r²SCAN with a full core hole gives an O atom (neighbours Ga at 1.87 Å (which has 4 O), Zn at 1.92 Å (3 O), Zn at 2.08 Å (4 O), Zn at 2.19 Å (5 O)) in amorphous-phase InGaZnO4 (non-defective cell, melt-quench realization 8, spectrum broadened by 1 eV, photon energies calibrated using the experimental ZnO peak) (remark: not checked against measurements; a learned potential made the glass) a peak cross-section of the O K-edge absorption (1st of 2 peaks) of 1.19 Mb and a peak cross-section of the O K-edge absorption (2nd of 2 peaks) of 0.62 Mb.